{"compound": "Ti3Pd5", "space_group": "P4/mmm", "system": "Au_Pd (next to 5 Pd and 5 Ti), site fraction 1/20", "method": "vdW-DF", "remark": "doubtful: it includes the strain energy of another functional's geometry", "substitution energy [eV]": 0.3}
{"compound": "Al4PAs3", "space_group": "R3m", "system": "Se_P, site fraction 1/4", "method": "PBEsol", "substitution energy [eV]": 0.5}
{"compound": "InGaS2", "space_group": "R3m", "system": "Cd_In, site fraction 1/7", "method": "PET-MAD-S 1.6 (machine-learned potential)", "remark": "doubtful: it includes the strain energy of another functional's geometry", "substitution energy [eV]": 0.7}
{"compound": "ZnTe (zinc telluride)", "system": "Sb_Te, site fraction 1/16", "method": "MACE-MPA-0 (machine-learned potential)", "substitution energy [eV]": 1.3}
{"compound": "C (carbon)", "space_group": "R-3m", "system": "N_C, +0.5% biaxial strain in the (111) plane, 1/32 doping", "method": "PBE", "remark": "doubtful: it includes the strain energy of another functional's geometry", "substitution energy [eV]": 4.5}
{"compound": "NbW2MoS8", "space_group": "P3m1", "system": "In_W (site 1 of 2), site fraction 1/6", "method": "PET-MAD-S 1.6 (machine-learned potential)", "remark": "doubtful: it includes the strain energy of another functional's geometry", "substitution energy [eV]": 3.9}
{"compound": "Sb4Se3Te3", "space_group": "P-1", "system": "Pb_Sb (site 1 of 2), site fraction 1/12", "method": "PET-OMAD-S (machine-learned potential)", "remark": "doubtful: it includes the strain energy of another functional's geometry", "substitution energy [eV]": -0.5}
{"compound": "Li4Rh2HgSi", "space_group": "R3m", "system": "In_Si, site fraction 1/4", "method": "MS2", "remark": "doubtful: it includes the strain energy of another functional's geometry", "substitution energy [eV]": 0.4}
{"compound": "CuCo2S4", "space_group": "I41/amd", "system": "Ga substituting for Cu, 1 in 4", "method": "PET-MAD-S 1.6 (machine-learned potential)", "substitution energy [eV]": -0.8}
{"compound": "wolframite-type manganese molybdate", "system": "Ga_Mn, site fraction 1/4", "method": "PBE", "remark": "not the ground state; doubtful: it includes the strain energy of another functional's geometry", "substitution energy [eV]": 0.3}
{"compound": "MgSiO3", "space_group": "R32", "system": "Al substituting for Si, 1 in 8", "method": "PET-OMat-S (machine-learned potential)", "substitution energy [eV]": 0.2}
{"compound": "Laves phase KBi2", "system": "Ag_Bi, site fraction 1/16", "method": "PBE", "remark": "doubtful: the k-mesh, or the interpolation on it, may be too coarse", "substitution energy [eV]": 0.7}
{"compound": "CdGePAs", "space_group": "R3m", "system": "Si_As, site fraction 1/7", "method": "PBEsol", "substitution energy [eV]": 0.9}
{"compound": "TiSeTe", "space_group": "P-6m2", "system": "P_Te, site fraction 1/8", "method": "rev-vdW-DF2", "substitution energy [eV]": 0.5}
{"compound": "Cu2TlInSe4", "space_group": "I-4", "system": "Zn_Cu (site 2 of 2), site fraction 1/8", "method": "PBE", "substitution energy [eV]": -0.6}
{"compound": "HfTiN2", "space_group": "P4/mmm", "system": "Sc substituting for Ti, 1 in 8", "method": "PBEsol", "substitution energy [eV]": -0.8}
{"compound": "PtCuAl4", "space_group": "I422", "system": "Cd substituting for Al, 1 in 16", "method": "LDA", "substitution energy [eV]": 0.8}
{"compound": "InGaS3", "space_group": "P1", "system": "Pb_In (4-fold site), site fraction 1/6", "method": "vdW-DF-C09", "remark": "doubtful: it includes the strain energy of another functional's geometry", "substitution energy [eV]": 1.5}
{"compound": "SrInAl2As", "space_group": "P3m1", "system": "P_As, site fraction 1/6", "method": "MACE-MPA-0 (machine-learned potential)", "substitution energy [eV]": 0.0}
{"compound": "TiTa3C4", "space_group": "Pmmm", "system": "Nb_Ta (site 2 of 2), site fraction 1/12", "method": "r2SCAN", "substitution energy [eV]": 0.1}
{"compound": "CdPbSTe", "space_group": "R3m", "system": "Al substituting for Pb, 1 in 7", "method": "PET-MAD-S 1.6 (machine-learned potential)", "substitution energy [eV]": -0.2}
{"compound": "Ta2F", "space_group": "Fmmm", "system": "C_F, site fraction 1/12", "method": "r²SCAN+D3(BJ)-ATM", "remark": "doubtful: it includes the strain energy of another functional's geometry", "substitution energy [eV]": 5.3}
{"compound": "Zr3O", "space_group": "P6322", "system": "W_Zr, site fraction 1/18", "method": "PBE", "remark": "doubtful: it includes the strain energy of another functional's geometry", "substitution energy [eV]": 1.9}
{"compound": "CoCr2O4 (cobalt chromite)", "space_group": "I41/amd", "system": "Sb_Co, site fraction 1/4", "method": "r2SCAN", "remark": "doubtful", "substitution energy [eV]": 3.2}
{"compound": "GaAl2N3", "space_group": "P3m1", "system": "Sn_Ga, site fraction 1/4", "method": "r2SCAN", "remark": "doubtful: it includes the strain energy of another functional's geometry", "substitution energy [eV]": 3.8}
{"compound": "TiTaSi4", "space_group": "F222", "system": "Mo_Ti, site fraction 1/6", "method": "PBE", "substitution energy [eV]": 0.8}
{"compound": "rhombohedral BiFeO3", "space_group": "R3c", "system": "Mn substituting for Fe, 1 in 6", "method": "vdW-DF-cx", "remark": "doubtful: it includes the strain energy of another functional's geometry", "substitution energy [eV]": -0.9}
{"compound": "Sn2PtS2Se4", "space_group": "Cm", "system": "Br_S (next to 2 Pt and 1 Sn), site fraction 1/6", "method": "PET-MAD-S 1.6 (machine-learned potential)", "remark": "doubtful: it includes the strain energy of another functional's geometry", "substitution energy [eV]": 0.1}
{"compound": "β-gold monoselenide", "space_group": "C2/m", "system": "Sb_Se, site fraction 1/18", "method": "MACE-MPA-0 (machine-learned potential)", "remark": "doubtful: it includes the strain energy of another functional's geometry", "substitution energy [eV]": 0.6}
{"compound": "Ge3Si", "space_group": "P63mc", "system": "As_Ge (next to 1 Ge and 3 Si), -1.6% biaxial strain in the (0001) plane, 1/24 doping", "method": "PET-OMat-S (machine-learned potential)", "substitution energy [eV]": 0.3}
{"compound": "Zn2PBr", "space_group": "R3m", "system": "As substituting for P, under +1% of biaxial strain in the (0001) plane (on the ordered crystal's own axes), 1 in 7", "method": "PBE", "substitution energy [eV]": 0.2}
{"compound": "Mo7CrN8", "space_group": "Cm", "system": "O substituting for N (site 5 of 6), 1 in 16", "method": "PBE", "substitution energy [eV]": -1.4}